Simulation summary

Task: estimate the r2SCAN+D4 result for Y<sub>3</sub>SiTe<sub>6</sub> (space group C2/m, monoclinic).
Answer: compression modulus 16 GPa

Task: estimate the r²SCAN result for PbBaF<sub>6</sub> (space group R-3, rhombohedral).
Answer: compression modulus 42 GPa

Task: estimate the GGA-PBEsol result for PtBiSe (space group P2<sub>1</sub>3, cubic).
Answer: compression modulus 107 GPa

Q: What does r²SCAN give for Zr<sub>2</sub>Si<sub>2</sub>TeSe (space group P4mm, tetragonal)?
A: The compression modulus is 52 GPa.